At the r2SCAN level, interstitial H in Ba2GaZn [P2_1/m] shows a H binding energy (one added atom) of 0.64 eV, a volume change on inserting one H atom of 2.5 Å^3 and a M_tot(host cell + one H atom) − M_tot(host cell) of -0.36 μ_B. According to r2SCAN, interstitial H in InPd7 [I4/mmm] has a H binding energy (one added atom) of 0.23 eV, a volume change on inserting one H atom of 2.6 Å^3 and a M_tot(host cell + one H atom) − M_tot(host cell) of 0.00 μ_B.